First-principles data

Compound  Space group  Method  E_form [eV atom⁻¹]
SrOs2Ge2  I4/mmm  DFT-r2SCAN  -0.26
MnFeCoB  F-43m  DFT-r2SCAN  0.19
RhTe8  R-3  r2SCAN+rVV10  0.02
Cs2PdBr4  P4/mmm  DFT-r2SCAN  -1.39
Mn2CrSe3  P6_3/mcm  DFT-r2SCAN  -0.81
C2NCl3  R3m  r2SCAN+D4  0.10
LuCoAl  P3m1  DFT-r2SCAN  -0.35
NiCu6Sn2  P3m1  DFT-r2SCAN  0.03